orthorhombic Cd<sub>4</sub>Al in No. 71 | SCAN (remark: doubtful: it includes the strain energy of another functional's geometry) | formation energy per atom: 0.07 eV/atom
tetragonal HfAu<sub>5</sub>Al<sub>4</sub> in No. 123, cell parameters taken from HfIr<sub>5</sub>Al<sub>4</sub> | HISS | near-Fermi-level density of states (DOS, window half-width ≈ 0.2 eV): 0.316 states/eV per atom
baddeleyite-type TiO2 in P21/c, +3% shear strain between [100] and [010] | PBEsol | static k value: 27.5 [experiment: unstrained TiO2 (rutile, P42/mnm): static permittivity = 173 (single crystal, along the principal crystal axis)]
SrSnSO6 in P312 | LDA | m<sub>e</sub>*: 0.42 m_0